crystal, symmetry, case, theory, result
Cu2GaAlSe2S2, No. 5, -, r2SCAN+rVV10, calculated density 4.67 g/cm^3; decomposition energy (negative if stable) 29 meV per atom; cohesion energy 4.06 eV atom⁻¹
BiSb2As, No. 160, -, r2SCAN+D4, net magnetization 0.00 μ_B/atom
Na4CuCl5, No. 12, -, hybrid DFT (HSE06), calculated band-gap energy 4.70 eV
TiNb3In10, No. 38, "(011) surface, slab: large", DFT (r2SCAN), DFT-r2SCAN adsorption energy of atomic hydrogen -1.14 eV; DFT-r2SCAN adsorption energy of atomic nitrogen -2.37 eV; r²SCAN adsorption energy difference ΔE_H* − ΔE_N* 1.22 eV
Be2AlSbTe2, No. 9, Al-site Mg, "the study of a defect (r2SCAN+rVV10, against HSE06's band edges)", ΔH_f of the defect at E_F = E_VBM + E_g/2 in its most favorable growth limit 0.50 eV
Ni7PtGa16S32, No. 8, -, r2SCAN+rVV10, ΔE_f -0.70 eV atom⁻¹
ZrSnO4, P2/c, -, hybrid DFT (HSE06), calculated band-gap energy 5.25 eV
CdSnI4, No. 164, interstitial H atom, "r2SCAN+rVV10, against HSE06's band edges", donor ionisation energy (E_C − E_D) 1.38 eV; acceptor CTL w.r.t. VBM 0.88 eV; deepest defect level measured from the nearest band edge 0.88 eV; formation energy of interstitial H⁺ with the Fermi level at the valence band maximum 1.10 eV
Na4BiNb3O12, No. 148, -, DFT (r2SCAN), net magnetization 0.00 μ_B/atom
NiPd3Si4, Pmc21, -, DFT (r2SCAN), cell volume per atom 14.0 Å3/atom
CsHf2Zr2N5, P-3m1, -, r2SCAN+rVV10, shear modulus G 59 GPa; modulus of elasticity 159 GPa
Y2GaAlO6, No. 14, -, DFT (r2SCAN), static k value 17.5